Relaxed structures from a DFT study of a free-standing (110) film of 3 cation layers cut from monoclinic (P21/c) HfO2; bare

They can include metastable forms, forms that only their symmetry keeps from distorting, and reference structures, such as a clean host or a free molecule. Many lattices were held, and may come from another functional. Learned potentials proposed many of the starting structures, and made any amorphous part.

A film (6 Hf and 12 O atoms), relaxed in r2SCAN+rVV10:
18
Lattice="5.2489 0 0 -0.8223 7.2154 0 0 0 19.4" pbc="T T F"
O 3.035 5.951 7.008
O 0.755 1.406 7.423
O 3.406 2.307 7.943
Hf 4.43 0.424 7.996
Hf 3.599 4.419 8.11
O 1.789 4.184 8.839
O -0.526 6.026 8.788
Hf 1.677 1.997 9.087
O 2.749 0.151 9.677
O -0.034 1.088 9.859
O 4.555 3.904 10.045
Hf 0.824 5.509 10.219
O 1.928 2.784 10.984
Hf 4.246 0.186 11.325
O 2.444 5.485 11.55
Hf 3.475 3.624 11.645
O -0.29 6.189 11.72
O 4.098 1.848 12.392

A film (6 Hf and 12 O atoms), relaxed in r2SCAN+rVV10:
18
Lattice="5.2489 0 0 -0.8223 7.2154 0 0 0 19.1" pbc="T T F"
O 2.908 2.807 6.997
O 0.291 1.62 7.211
O -0.216 5.462 7.575
Hf 4.602 3.39 7.738
O 1.945 7.164 7.761
Hf 3.917 7.095 7.883
Hf 2.042 1.864 8.568
O 1.086 3.623 8.951
Hf 1.257 5.736 9.272
O 3.84 2.568 9.357
O 0.318 0.462 9.55
O 3.212 5.368 9.488
O 2.615 0.544 10.222
O 0.565 5.241 11.031
Hf 4.214 1.199 11.074
Hf 3.955 4.912 11.346
O 3.943 2.988 11.975
O 3.58 6.702 12.103
